CoPd2Ni6 (C2/m)
functional: PBEsol
atomic volume: 11.4 Å3/atom

K2PbSnGeTe4 (Cm, monoclinic)
functional: CAM-B3LYP
calculated minimum direct band gap: 4.020 eV
median optical excitation energy: 6.592 eV

VMnFeGa (P-43m, cubic)
functional: r2SCAN
remark: doubtful
D_calc: 7.196 g/cm³
average distance from each atom to its closest neighbor: 2.554 Å

InGa6N7 (R3m, rhombohedral)
functional: MACE-MPA-0 (machine-learned potential)
remark: without LO-TO splitting
highest optical phonon frequency at Γ: 696 cm^-1

Si4CSn2Ge (P1, triclinic)
functional: LAK
density of states within about 0.4 eV of the Fermi energy: 0.236 states/eV per atom

CdI2-type vanadium(IV) telluride, uniaxial strain ε = +0.5% along [0001]
functional: rev-vdW-DF2
⟨ε⊥⟩: -0.114 %

CB4Cl6O (R3m, rhombohedral), at p = 0.5 GPa
functional: LDA
calculated minimum direct band gap: 3.946 eV

Nb2NiAl3 (R-3m)
functional: MACE-MPA-0 (machine-learned potential)
atomic volume: 15.1 Å3/atom

Hf7Mo (I4/mmm), on the lattice of Ta7Mo
functional: PBEsol
density of states within about 0.2 eV of the Fermi energy: 1.232 states/eV per atom

boron monoselenide (R-3m, rhombohedral), at p = 1 GPa
functional: r²SCAN+D4
electron effective mass: 0.33 m_e

TiWIr6 (P-6m2, hexagonal)
functional: HSE06
lowest Γ-point phonon frequency excluding acoustic modes (imaginary reported as negative): 105.1 cm^-1

Ba3Cu6SiGe2 (C2/m), +1.5% biaxial strain in the (001) plane
functional: r2SCAN
remark: doubtful
strain energy: 5.660 meV/atom

VMnNi2 (I4/mmm, tetragonal)
functional: PBEsol+SOC
remark: doubtful
total magnetic moment per atom: 0.54 μB/atom

NaBrF2 (R-3m)
functional: GLLB-SC
remark: doubtful: the differences between the cells may be largely numerical noise or rounding
electron effective mass: 1.16 m_e

La3Y2LuO9 (P3m1)
functional: HSE06
calculated minimum direct band gap: 5.132 eV

orpiment (diarsenic trisulfide), uniaxial strain ε = -1.2% along [001]
functional: rev-vdW-DF2
electron effective mass: 1.67 m_e